Calculated properties

formula  symmetry  system  theory  result
PdThTe$_2$  P3m1  -  HSE06  calculated E$_{gap}$ 1.28 eV
Y$_6$AsN$_2$S$_2$  C2/m  -  r2SCAN  L* 61; a* 12; b* (CIELAB color) 5; C* 13
Sr$_2$Ir$_5$Ge$_4$  Fmmm  193Ir nuclear gamma resonance (NGR) spectrum  r2SCAN  site-averaged isomer shift δ$_{IS}$ (rel. to Ir metal) -0.45 mm/s
Tl(BF$_4$)F  P$\bar{1}$  -  r²SCAN shifted to the HSE06 gap  zero-frequency electronic refractive index 1.52; electronic dielectric constant 2.31; RI at 589 nm 1.54; Δn (long-wavelength limit) 0.098; Δn at 589 nm 0.114; ν$_d$ 32
ZrTiAs$_2$  P$\bar{3}$m1  -  r2SCAN  volume 18.9 A^3/atom
Mn3FeTe6  R3  -  r2SCAN  absolute local spin moment on Mn including SOC 4.01 μB; absolute local spin moment on Fe including SOC 3.47 μB; absolute local spin moment on Te including SOC 0.17 μB; total spin moment (SOC included) 7.36 μB per formula unit
FeCr(PO$_4$)$_2$  P2$_1$/m  -  r²SCAN+U  C$_{11}$ 156 GPa; C$_{12}$ 25.1 GPa; C$_{13}$ 53.0 GPa; C$_{22}$ 171 GPa; C$_{23}$ 15.6 GPa; C$_{33}$ 176 GPa
Li$_2$SrCaCl$_6$  R3  -  r²SCAN+rVV10  valence-band separation E$_{v1}$ − E$_{v2}$ 0.02 eV